DFT results

crystal, system, method, remark, result
parallel bilayer of GaSe-type AlS in AbbA BccB stacking, "sites lettered from the bottom, anions in capitals", optB86b-vdW, not checked against measurements, "spacing of the atomic planes bounding the van der Waals gap 3.181 Å; electrostatic potential difference (vacuum above minus vacuum below) 9.7 mV; ω_shear (rigid layers) 20.1 1/cm; layer-breathing phonon frequency with the layers treated as rigid 40.5 1/cm; interlayer electrostatic potential difference (top minus bottom, averaged over each layer's atoms) 8.7 mV"
"2L WSSe (SeWS–SWSe, AbA BcB stacking)", "under a vertical pressure of 8 GPa, sites lettered from the bottom, anions in capitals", LDA, not checked against measurements, "spacing of the atomic planes bounding the van der Waals gap 2.449 Å; electrostatic potential difference (vacuum above minus vacuum below) -188.1 mV; ω_shear (rigid layers) 33.1 1/cm; layer-breathing phonon frequency with the layers treated as rigid 57.5 1/cm; VB splitting at K (top two bands) 215 meV; interlayer electrostatic potential difference (top minus bottom, averaged over each layer's atoms) -187.1 mV"
parallel bilayer of GaSe-type GaTe in AbbA BccB stacking, "sites lettered from the bottom, anions in capitals", r2SCAN+rVV10, -, spacing of the atomic planes bounding the van der Waals gap 3.556 Å; ω_shear (rigid layers) 11.8 1/cm; layer-breathing phonon frequency with the layers treated as rigid 20.5 1/cm
a bilayer of GaSe-type In2SeTe (Se-In-In-Te from the bottom) on GaSe-type In2SeTe (Te-In-In-Se from the bottom) in AbbA BccB stacking, "sites lettered from the bottom, anions in capitals", LDA, not checked against measurements, "spacing of the atomic planes bounding the van der Waals gap 2.773 Å; electrostatic potential difference (vacuum above minus vacuum below) 20.6 mV; ω_shear (rigid layers) 15.4 1/cm; layer-breathing phonon frequency with the layers treated as rigid 24.2 1/cm; interlayer electrostatic potential difference (top minus bottom, averaged over each layer's atoms) 16.3 mV"